First-principles data

Calculations on ordered CsI2.5Cl0.5 (R-3m) with DFT (PBEsol) yield a formation enthalpy of -1.01 eV/atom.
With optPBE-vdW, we obtain for Cu2Co (P-3m1) a formation enthalpy of 0.21 eV/atom.
With PET-MAD-S 1.6 (machine-learned potential), we obtain for Sn2HfTe6 (C2/m) (remark: doubtful: it includes the strain energy of another functional's geometry) a formation enthalpy of -0.38 eV/atom.
Calculations on Y2ScZrP4 (P2/m) with DFT (PBEsol) yield a formation enthalpy of -1.61 eV/atom.
Calculations on Y6InSnC2 (Fm-3m) with HSE06 hybrid DFT yield a formation enthalpy of -0.76 eV/atom.
With rev-vdW-DF2, we obtain for KRbPdH2 (Cmcm) (remark: doubtful: it includes the strain energy of another functional's geometry) a formation enthalpy of -0.26 eV/atom.
Calculations on AgZn2Ga (R3m) with optB88-vdW (remark: doubtful: it includes the strain energy of another functional's geometry) yield a formation enthalpy of 0.02 eV/atom.
Calculations on ordered Ti1.5Hf0.5Cu (P4/mmm) with PET-OMat-S (machine-learned potential) yield a formation enthalpy of -0.04 eV/atom.
Calculations on SrCaBeP2 (Cmc21) with r2SCAN+D3(BJ) (remark: doubtful: it includes the strain energy of another functional's geometry) yield a formation enthalpy of -1.11 eV/atom.
With PET-MAD-S 1.6 (machine-learned potential), we obtain for Ca2AgAuP2 (C2/m) a formation enthalpy of -0.93 eV/atom.
Calculations on Ru3AgCu2 (P4/mmm) with DFT-LDA (remark: doubtful: it includes the strain energy of another functional's geometry) yield a formation enthalpy of 0.54 eV/atom.
Calculations on AsTaO4 (Pnc2) with RPA@r2SCAN yield a formation enthalpy of -2.19 eV/atom.
Calculations on Li3Te2 (P4mm) with SevenNet-0 (machine-learned potential) yield a formation enthalpy of -0.79 eV/atom.
Calculations on Ti3Se (R-3c) with DFT (PBEsol) yield a formation enthalpy of -0.27 eV/atom.
With HSE06 hybrid DFT, we obtain for LuScN2 (Cmmm) a formation enthalpy of -1.96 eV/atom.
Calculations on SnGe4Se6 (C2/m) with HSE06 hybrid DFT yield a formation enthalpy of -0.21 eV/atom.
With SCAN+rVV10, we obtain for Ca3BAsO3 (P6_3/mmc) a formation enthalpy of -2.68 eV/atom.
With HSE06 hybrid DFT, we obtain for Sc3TiIn4 (I4/mmm) a formation enthalpy of -0.49 eV/atom.
With mBEEF, we obtain for ScBiSe3 (P2_1/m) a formation enthalpy of -1.07 eV/atom.
With DFT-LDA, we obtain for ScAgTiS4 (Imma) (remark: doubtful: it includes the strain energy of another functional's geometry) a formation enthalpy of -1.39 eV/atom.
Calculations on ScTi2Si2 (P4/mbm) with PET-MAD-S 1.6 (machine-learned potential) yield a formation enthalpy of -0.74 eV/atom.
With r2SCAN meta-GGA, we obtain for RbNiAsF6 (P3) a formation enthalpy of -2.34 eV/atom.
With optB88-vdW, we obtain for Os6AlSi (P4/mmm) a formation enthalpy of 0.32 eV/atom.
Calculations on ordered CdSn0.5Ge0.5P2 (I-4) with OFR2 yield a formation enthalpy of -0.13 eV/atom.
Calculations on ordered Na0.5Li0.5SnF3 (R3) with r2SCAN meta-GGA (remark: doubtful) yield a formation enthalpy of -2.65 eV/atom.
Calculations on ZrSnO4 (I4_1md) with r2SCAN+rVV10 (remark: doubtful: it includes the strain energy of another functional's geometry) yield a formation enthalpy of -2.85 eV/atom.
Calculations on Cu3Al (P4/mmm) with HSE06 hybrid DFT (remark: doubtful: it includes the strain energy of another functional's geometry) yield a formation enthalpy of -0.18 eV/atom. In experiments on Cu3Al (phase not stated), the formation enthalpy is -16.8 kcal/mol (298 K).
Calculations on ilmenite NaNbO3 with HSE06 hybrid DFT yield a formation enthalpy of -2.60 eV/atom. In the lab, NaNbO3 (Pbcm) shows a formation enthalpy of -1315.9 kJ/mol, or -2.7277 eV/atom (298 K).
With HSE06 hybrid DFT, we obtain for Pd4Ge (Cmmm) a formation enthalpy of -0.49 eV/atom.
Calculations on ordered Al0.75Ga0.25As0.5Sb0.5 (C2) with DFT (PBEsol) yield a formation enthalpy of -0.25 eV/atom.
Calculations on Mo2TaVC4 (R-3m) with DFT (PBEsol) yield a formation enthalpy of -0.26 eV/atom.
Calculations on cubic double perovskite Sr2AlNbO6 with MACE-MPA-0 (machine-learned potential) yield a formation enthalpy of -3.11 eV/atom.